Calculated properties

AsP₂Si₃, 2D sheet by PBE+D3(BJ) (remark: doubtful: it includes the strain energy of another functional's geometry) → E_mix (reference: SiP and SiAs sheets of the same type) 5.212 meV per atom
rhombohedral HfO₃Sn [R3̄], 2D sheet, thickness of 2 layers by HSE06@PBE → VBM depth below vacuum 5.49 eV